Computed values

According to DD-PBE0 on HSE06 geometries, Ir on Ga's site in wurtzite GaN [P63mc] (charge +1, spin 1/2, about Cs symmetry, nucleus: Ga with 4 N at 1.94 to 1.99 Å, 3.25 Å from the atom with the most spin, mean of 2 alike) has a quadrupole coupling eQVzz/h of ⁶⁹Ga of 12.5 MHz and a net spin on the atom (in its Voronoi cell) of 0.009 electrons.